At the rev-vdW-DF2 level, the band of the O-Si stretch of SiH3 bonded to O (mixed with the antisymmetric deformation of SiH3 bonded to O; skeletal bend at Al bonded to six O; one mode per cell) at the reacting site after the step O-H* + SiH3(NSi2H6) → O-SiH3* + disilazane on hydroxylated α-Al2O3(0001), with 15.3 bridging OH per nm² (1.4 nm² cell) (remark: the product may have lower forms) shows a mean length of the stretching bonds of 1.642 Å.